DFT results

* EuGeLi$_{2}$S$_{4}$ in I$\bar{4}$2m: HSE06 electronic part of the relative permittivity (ε$_{el}$) 4.82, refraction index 2.19, linear birefringence 0.006, sub-gap reflectivity R 0.140, clamped-ion polarisability 22.0 Å³ per formula unit